According to SevenNet-0 (machine-learned potential), CoTa2W (Fm-3m) has a speed of sound (longitudinal, polycrystalline) of 4.254 km/s, a vt (polycrystal) of 1.459 km/s and a θD^el of 197.1 K. According to PET-OMat-S+D3(BJ) (machine-learned potential), InS3Y (Cm) has a highest Gamma-point phonon wavenumber of the calculated cell of 368.0 cm⁻¹. According to HSE06 hybrid DFT, ScAu4Zn3 (P4/mmm) (remark: doubtful: it includes the strain energy of another functional's geometry) has a formation energy from the elements of -0.4 eV atom⁻¹. According to PET-MAD-S 1.6 (machine-learned potential), CoHf2N (Cmcm) has a lowest Γ-point phonon frequency excluding acoustic modes (imaginary reported as negative) of 58.45 cm⁻¹. According to r2SCAN meta-GGA, Zn2As3Br (C2/c) has a ⟨dNN⟩ (Zn site, 4-fold coordination) of 2.504 Å. At the r2SCAN meta-GGA level, Cd5S3SeTe2Zn (Cm) (ε_biax = -3% in the (010) plane) shows a total energy per atom referenced to zero strain of 11.36 meV atom⁻¹ and a mean in-plane stress (negative in compression) of -2.064 GPa. At the HSE06+D3(BJ) level, HfPtSe6Sn (Cm) (using the TiSnPtSe6 cell parameters) shows a computed VBM–CBM gap of 1.0 eV. At the BEEF-vdW level, ordered CsBr0.75I0.25 (Cmmm) shows an average volume per atom of 55 Å³/atom. According to HSE06 hybrid DFT, IrNb2V (Ama2) has a formation energy from the elements of -0.5 eV atom⁻¹. According to HSE06 hybrid DFT, Ag3MoRu3W (Amm2) has a formation energy from the elements of 0.5 eV atom⁻¹. According to r2SCAN+SOC, BrCa4Cl3Se2 (Cm) has a formation energy from the elements of -2.5 eV atom⁻¹. At the rev-vdW-DF2 level, NbS2 (C2/m) shows a density of states N(E) averaged over approximately EF ± 0.4 eV of 0.521 states/eV per atom and a highest Gamma-point phonon wavenumber of the calculated cell of 394.7 cm⁻¹.